Simulation summary

| Formula | Case | Functional | Remark | Result |
|---|---|---|---|---|
| H-covered Si(001)-2×1 | reaction H* + H* → H2(g) (recombinative desorption; both atoms leave one Si atom) with both atoms from the first of two neighbouring top atoms that aren't dimerised (SiH-H and SiH-H), 2.36 nm² cell | r²SCAN+rVV10 | not checked against measurements; includes a rearrangement after desorption | desorption energy of the gaseous product -0.18 eV |
| α-cristobalite SiO2(101) with 4.9 single silanols per nm² | etch step (*O)3SiF + HF(g) + MeOH(g) → (*O)2SiF2 + *OH + CH3OH(g) (HF breaking the Si-O back bond, with MeOH as the proton's relay), 1.63 nm² cell | RPBE//r²SCAN+rVV10 | not checked against measurements; a better way to the gas may need less | desorption energy of the gaseous product 0.10 eV |
| Cl-terminated Ge(100)-(2×1), one Cl per dimer atom | etch step (*Ge)GeCl3 + Cl(g) → *Ge• + GeCl4(g) (Cl• breaking the last Ge-Ge back bond; once the site has reacted with 2 Cl2), surface area of 1.28 nm² per cell | r²SCAN+rVV10 | not checked against measurements; includes the strain of a crowded layer | desorption energy of the gaseous product 0.34 eV |
| Al(111) with a terrace I coverage of 3.6 nm⁻² | etch step *AlI + *I → AlI2(g) (the Al is an adatom, and takes I from the terrace), surface area of 1.10 nm² per cell | r²SCAN+rVV10 | not checked against measurements; other bonds change too; the open-shell product is less sure | desorption energy of the gaseous product 2.52 eV |
| AlN(10-10) with each surface Al terminated by one F and each surface N by one H | etch step *AlF + *N + HF(g) + H2O(g) → *AlF-F + *N-H + H2O(g) (HF splitting its H-F bond over AlF and N, with H2O as the proton's relay), simulation cell of 0.93 nm² | r²SCAN+rVV10 | not checked against measurements; a better way to the gas may need less | desorption energy of the gaseous product 0.73 eV |
| Nb(110) with 3.3 Cl per nm² on its terrace | etch step *NbO + *Cl → NbOCl(g) (the Nb is an adatom, and takes Cl from the terrace), 1.23 nm² cell | rev-vdW-DF2//r²SCAN+rVV10 | not checked against measurements; the open-shell product is less sure | desorption energy of the gaseous product 5.24 eV; desorption energy of the gaseous product (from its lowest adsorbed form found) 5.64 eV |
| otherwise clean Ge(001)-2×1, with its top layer of Si | reaction H* + H* → H2(g) (recombinative desorption) at neighbouring atoms of two dimers in one row (Si-H and Si-H), 2.56 nm² cell | rev-vdW-DF2//r²SCAN+rVV10 | not checked against measurements; a bare dimer is flat rather than buckled in some state; a state with two lone dangling bonds may have a lower, spin-polarized form; includes a rearrangement after desorption | desorption energy of the gaseous product -0.40 eV |
| fluorinated bixbyite In2O3(111) with 3.4 F/nm² | ligand transfer F* + Si(CH3)3(NMe2) → NMe2* + SiF(CH3)3, which hands NMe2 to a top In atom (originally bonded to 3 O and 3 F), surface area of 1.78 nm² per cell | RPBE//r²SCAN+rVV10 | not checked against measurements; includes a rearrangement after desorption; the product has a lower form | desorption energy of the gaseous product -1.05 eV |